Calculated properties

| Compound | Case | Method | Remark | Molecular E_ads, negative for exothermic adsorption [eV] |
|---|---|---|---|---|
| amorphous Al₂O₃ film surface with an areal OH density of 7.2/nm² | H2 adsorbed on a full inhibitor layer of pivalic acid (bound by tBuCOOH + OH* → C5H9O2* + H2O; 3.6 per nm²), 1.11 nm² cell | r2SCAN+rVV10 | this method missed its lab check on layers' densities and losses; one patch of a glass that a learned potential made; the slab has a lower form | -0.04 |
| Cu (111), bare | tricarbonyl(trimethylenemethane)ruthenium adsorbed on a full inhibitor layer of butanethiol (bound by BuSH → C4H9S* + ½ H2; 6.1 per nm²), 1.48 nm² cell | optB88-vdW//r2SCAN+rVV10 | not checked against measurements | -0.44 |
| Mo (110), bare | GaCl3 adsorbed on a full inhibitor layer of aniline (bound by aniline → C6H6N* + ½ H2; 2.6 per nm²), 1.54 nm² cell | optB88-vdW//r2SCAN+rVV10 | not checked against measurements | -1.46 |
| bare W(110) | (cyclopentadienyl)tris(dimethylamido)hafnium adsorbed on a full inhibitor layer of butanoic acid (bound by nPrCOOH → C4H7O* + O* + ½ H2; 4.0 per nm²), 1.48 nm² cell | rev-vdW-DF2//r2SCAN+rVV10 | not checked against measurements | -0.88 |
| methylated amorphous SiO₂ as a model for SiOCH, with 2.8 Si–CH₃ nm⁻² and 1.4 OH nm⁻² | (benzene)(1,3-cyclohexadiene)ruthenium adsorbed, 1.45 nm² cell | HSE06-D3(BJ)//r2SCAN+rVV10 | not checked against measurements; one patch of a glass that a learned potential made; the slab may have a lower form | -0.90 |
| amorphous Si₃N₄ with 4.3×10¹⁴ cm⁻² NH₂ and 4.3×10¹⁴ cm⁻² NH | RuO4 adsorbed on a full inhibitor layer of trichloro(propyl)silane (bound by Si(nPr)Cl3 + H* → SiC3H7Cl2* + HCl; 2.6 per nm²), less one molecule per cell,, 1.16 nm² cell | optB88-vdW//r2SCAN+rVV10 | not checked against measurements; one patch of a glass that a learned potential made; the slab has a lower form | -0.62 |
| aminated m-HfO₂(001) (3.8 μ-NH₂ and 3.8 μ-OH per nm²) | butanethiol adsorbed, 1.06 nm² cell | optB88-vdW//r2SCAN+rVV10 | not checked against measurements; the slab has a lower form | -0.87 |
| pristine TiN(100) | tricarbonyl(2,3-dimethylbutadiene)ruthenium adsorbed on a full inhibitor layer of bis(dimethylamino)dimethylsilane (bound by SiMe2(NMe2)2 → SiC4H12N* + C2H6N*; 1.1 per nm²), 1.78 nm² cell | rev-vdW-DF2//r2SCAN+rVV10 | not checked against measurements | -0.52 |